First-principles data

We ran r²SCAN+D3(BJ) on In₅GaN₆ (10-10) [P31m] (15.6 Å film) (remark: doubtful: it includes the strain energy of another functional's geometry) and found that its surface energy per unit area is 1.75 J/m^2.
When NiAgCu₂ (100) [I-4m2] (5.5 Å film) is calculated with DFT (PBEsol), the work function φ is 4.81 eV.
We ran DFT (LDA) on the (11-20) surface of Zn2SeTe [R3m] (4.1 Å film) and found that its surface energy per unit area is 0.42 J/m^2.
We ran DFT (PBE) on In substituting for Sn in Heusler LiAg2Sn [Fm-3m] (1 in 8) and found that its mean density of states in a window of roughly ±0.4 eV centred on EF is 0.241 states/eV per atom.